Computed values

Task: estimate the r²SCAN on HSE06 geometries result for Na(Al) in wurtzite AlN [P6₃mc, #186] (charge 0, spin 1, about Cs symmetry, nucleus: N with 3 Al at 1.81 to 1.82 Å and 1 Na at 2.15 Å, 3.6 Å from the atom with the most spin).
Answer: ¹⁴N nuclear quadrupole coupling constant -0.18 MHz and integrated spin magnetization in the atom's Voronoi volume 0.101 electrons

Q: What does PBEsol on HSE06 geometries give for P(In) in zinc-blende InP [F4̄3m, #216] (charge +1, spin 1/2, about C3v symmetry, nucleus: In with 4 P at 2.55 to 2.57 Å, 2.57 Å from the atom with the most spin, mean of 3 alike) (remark: its structure isn't quite that of the measured centre; rough, as it's sensitive to the k-mesh; the isotropic part lacks core polarization)?
A: The isotropic part of the ¹¹⁵In hyperfine interaction is 17.7 MHz and the axial hyperfine parameter b for indium-115 (with A∥ = a + 2b) is 4.61 MHz.

Q: What does optB86b-vdW on r²SCAN geometries give for vacancy-assisted beryllium migration in cubic TaC [Fm3̄m, #225] (substitutional on the C site, paired with a C vacancy, chemical potentials limited by the elemental phases or spontaneous vacancy formation, competing compounds neglected) (remark: the same calculation in r2SCAN missed its lab check; diffusion in real samples may be far faster)?
A: The diffusion activation energy at the equilibrium vacancy concentration under Ta-rich conditions is 2.66 eV and the diffusion activation energy at the equilibrium vacancy concentration under C-rich conditions is 3.25 eV.

Task: estimate the PBEsol ΔSCF on r²SCAN geometries result for an O atom (bonded to 4 Al at 1.84 to 2.08 Å; 2.5 Å from the defect's centre; 4.4 Å into the amorphous Al2O3 from the electrode's outer plane) at an O vacancy (3.7 Å into the amorphous Al2O3 from the electrode's outer plane) in a stack of Mo(110)–amorphous Al₂O₃–Mo(110) junction with O added at an areal density of 6.2 nm⁻² (remark: atoms' shifts narrowly missed their lab check; one small model of the interface; the stack has a lower, rebuilt form; the shift's zero is unsure by a few tenths of an eV).
Answer: O 1s binding energy shift with respect to the average in defect-free amorphous Al₂O₃ at 3–5.5 Å from the metal 1.16 eV, O 1s initial-state BE shift relative to the average for atoms between 3 and 5.5 Å from the metal in pristine amorphous Al₂O₃ 1.40 eV and final-state relaxation contribution to the O 1s BE shift relative to the average for atoms 3 to 5.5 Å from the metal in pristine amorphous Al₂O₃ -0.24 eV

Task: estimate the HSE06 ΔSCF on r²SCAN geometries result for the In(Ga)-O(N) associate in hexagonal GaN (charge +1, atom: In with 3 N at 2.08 to 2.09 Å and 1 O at 2.17 Å, part of the defect) (remark: such values missed their lab check, which had only other elements).
Answer: In 3d core-level binding energy shift relative to substitutional In on the Ga site in charge state 0 0.90 eV

Task: estimate the DD-r²SCAN result for Al(Hf) in o-HfO₂ [Pca2₁, #29] (total spin moment of 1 μB in the 0 charge state and 0 μB in the -1 charge state) (remark: the same atoms are lower as another defect).
Answer: offset ΔQ of the potential energy curve minima for charge states 0 and -1 3.58 amu^½ Å and largest single-atom relaxation between charge states 0 and -1 0.21 Å

Q: What does rev-vdW-DF2 give for AlI3 adsorbed on Al/Ni-terminated NiAl(110) precovered with 1.2 iPr-dad per nm² (1.64 nm² cell, iPr-dad: 1,4-diisopropyl-1,4-diazabutadiene) (remark: an adsorbed state may be short-lived)?
A: The minimum bond length from adsorbed-species aluminum to surface nickel is 2.32 Å, the nearest-neighbor distance from adsorbate Al to surface Al is 3.16 Å, the minimum bond length from adsorbed-species iodine to surface aluminum is 3.13 Å and the longest Al–I bond in the adsorbed species is 2.68 Å.

Q: What does HSE06 give for the N(Ge)-Sn(Ge) associate in diamond-cubic Ge (at the measured lattice, charge -1, Cs symmetry, local vibrational mode: the 2nd highest of 2) (remark: the structure may be metastable in r2SCAN)?
A: The harmonic wavenumber for a supercell of 64 lattice sites with single-k-point sampling is 553 cm-1.